DFT results

| Crystal | Symmetry | Functional | Formation energy [eV atom⁻¹] |
|---|---|---|---|
| CPdV<sub>2</sub> | R-3m | DFT-r2SCAN | -0.5 |